First-principles data

Formula & System & Functional & Remark & Core-level C 1s binding-energy shift (relative to C bonded to 3 C and Hf in gaseous Hf(MeCp)2Me(OMe)) [eV] & Initial-state part of the C 1s shift (relative to C bonded to 3 C and Hf in gaseous Hf(MeCp)2Me(OMe)) [eV] & Final-state (screening) part of the C 1s shift (relative to C bonded to 3 C and Hf in gaseous Hf(MeCp)2Me(OMe)) [eV] \\
\hline
α-cristobalite SiO2(101) with 4.9 single silanols per nm² & C atom (in C12H14Hf; bonded to 3 C and Hf; one of 2 alike) of the adsorbed product of the step O-Hf(MeCp)2(OMe)* + H → O-Hf(MeCp)2* + MeOH (earlier: Hf(MeCp)2Me(OMe) binds at O-H and loses Me as CH4), coverage 0.61 per nm² & r2SCAN ΔSCF on r2SCAN+rVV10 geometries & not checked against measurements; the product may have lower forms & 0.02 & 0.56 & -0.54 \\